Computed values

| crystal | symmetry | case | method | result | expt. |
|---|---|---|---|---|---|
| Sr2HfRuO6 | I4/m, tetragonal | - | PBEsol | volume 12.7 Å³/atom | - |
| Ta2NbN3 | P-6, hexagonal | neutral niobium-on-tantalum antisite (6-fold site), 36-atom cell, from the pure elements | PBE | defect formation energy 0.02 eV | - |
| L10 NiPt | - | - | EAM (force field) | volume 12.6 Å³/atom | - |
| rock-salt SnSe | Fm-3m | - | r2SCAN+rVV10 | computed band gap 0.00 eV | SnSe (orthorhombic distorted rock salt): band gap 0.9 eV (300 K, indirect) |
| Cu3VSe4 | P-43m | Pb substituting for Cu, 1 in 12 | PET-OMat-S (machine-learned potential) | substitution energy 1.22 eV | - |
| W3Ge2Si4 | Fmm2, orthorhombic | (100) slab, 4.6 Å film | PBEsol | mean distance to the nearest neighbour 2.543 Å; distance between the film's outermost nuclei 3.097 Å; shortest distance between two atoms 2.475 Å | - |
| B12P6As3BiSb2 | Pm | - | PBEsol | mean electron mass 0.27 m_e | - |
| Bi2Sb2STe5 | Cm | Pb substituting for Sb (site 1 of 2), 1 in 6 | r2SCAN+D3(BJ) | lattice constant a 7.414 Å; lattice constant b 4.267 Å; lattice constant c 20.55 Å; mean distance from the doped site to its 6 nearest neighbours 3.187 Å; change in volume per atom 0.286 % | - |